Simulation summary

Task: estimate the r2SCAN+U result for B2Co2O5 (#2).
Answer: pressure derivative of the band gap -0.9 meV/GPa, calculated V(dE_g/dV) 0.12 eV, calculated aV (lowest direct gap) -0.38 eV, logarithmic volume derivative of the magnetic moment 0.02 and bulk modulus of elasticity 131 GPa

Q: What does r2SCAN meta-GGA give for Ca3PbH2 (Cmcm)?
A: The pressure derivative of the band gap is -6.2 meV/GPa, the calculated V(dE_g/dV) is 0.23 eV, the calculated aV (lowest direct gap) is 0.23 eV and the bulk modulus of elasticity is 36.1 GPa.

Q: What does r2SCAN+rVV10 give for C7H4O2ClF (#2)?
A: The pressure derivative of the band gap is -131 meV/GPa, the calculated V(dE_g/dV) is 1.85 eV, the calculated aV (lowest direct gap) is 1.88 eV and the bulk modulus of elasticity is 14.1 GPa.

Q: What does r2SCAN+rVV10 give for Br4CdCs2 (#14)?
A: The pressure derivative of the band gap is -42.6 meV/GPa, the calculated V(dE_g/dV) is 0.55 eV, the calculated aV (lowest direct gap) is 0.55 eV and the bulk modulus of elasticity is 12.9 GPa.

Q: What does r2SCAN meta-GGA give for F3HgK (#221)?
A: The pressure derivative of the band gap is -14.4 meV/GPa, the calculated V(dE_g/dV) is 0.87 eV, the calculated aV (lowest direct gap) is -6.91 eV and the bulk modulus of elasticity is 60.2 GPa.

Q: What does r2SCAN meta-GGA give for SrGe(PO4)2 (C2/m)?
A: The pressure derivative of the band gap is 76.8 meV/GPa, the calculated V(dE_g/dV) is -5.86 eV and the bulk modulus of elasticity is 76.3 GPa.

Task: estimate the r2SCAN meta-GGA result for Al2SnO5 (Cmcm).
Answer: pressure derivative of the band gap 32.6 meV/GPa, calculated V(dE_g/dV) -6.06 eV, calculated aV (lowest direct gap) -6.11 eV and bulk modulus of elasticity 186 GPa

Q: What does r2SCAN+U+rVV10 give for CrF3In (#2)?
A: The pressure derivative of the band gap is -111 meV/GPa, the calculated V(dE_g/dV) is 2.45 eV, the calculated aV (lowest direct gap) is 3.24 eV, the logarithmic volume derivative of the magnetic moment is 0.23 and the bulk modulus of elasticity is 22.0 GPa.

Q: What does r2SCAN+rVV10 give for AgCaTe3Y (#11)?
A: The pressure derivative of the band gap is -53.3 meV/GPa, the calculated V(dE_g/dV) is 2.17 eV, the calculated aV (lowest direct gap) is 1.73 eV and the bulk modulus of elasticity is 40.7 GPa.

Q: What does r2SCAN meta-GGA give for AlCa2O6V (#12)?
A: The pressure derivative of the band gap is 9.9 meV/GPa, the calculated V(dE_g/dV) is -1.95 eV, the calculated aV (lowest direct gap) is -1.96 eV and the bulk modulus of elasticity is 198 GPa.

Task: estimate the r2SCAN meta-GGA result for Ag2AuCuF6 (#2).
Answer: pressure derivative of the band gap -38.0 meV/GPa, calculated V(dE_g/dV) 1.94 eV, calculated aV (lowest direct gap) 1.53 eV, logarithmic volume derivative of the magnetic moment 0.03 and bulk modulus of elasticity 51.0 GPa

Task: estimate the r2SCAN+rVV10 result for Br4InK2Rb (#10).
Answer: pressure derivative of the band gap -71.2 meV/GPa, calculated V(dE_g/dV) 1.29 eV, calculated aV (lowest direct gap) 1.19 eV and bulk modulus of elasticity 18.1 GPa

Task: estimate the r2SCAN meta-GGA result for Rh3InSnS2 (R-3m).
Answer: pressure derivative of the band gap -5.7 meV/GPa, calculated V(dE_g/dV) 0.66 eV, calculated aV (lowest direct gap) -0.90 eV and bulk modulus of elasticity 117 GPa

Q: What does r2SCAN+rVV10 give for Cl3I (#2)?
A: The pressure derivative of the band gap is -114 meV/GPa, the calculated V(dE_g/dV) is 1.35 eV, the calculated aV (lowest direct gap) is 1.41 eV and the bulk modulus of elasticity is 11.8 GPa.

As measured, BeSe (F-43m) has a bulk modulus of 92.2 GPa.
Task: estimate the r2SCAN meta-GGA result for wurtzite BeSe.
Answer: pressure derivative of the band gap -43.1 meV/GPa, calculated V(dE_g/dV) 3.42 eV, calculated aV (lowest direct gap) -3.34 eV and bulk modulus of elasticity 79.4 GPa

Task: estimate the r2SCAN+rVV10 result for C6H15Cl3N3Sc (#11).
Answer: pressure derivative of the band gap -139 meV/GPa, calculated V(dE_g/dV) 1.36 eV, calculated aV (lowest direct gap) 1.48 eV and bulk modulus of elasticity 9.8 GPa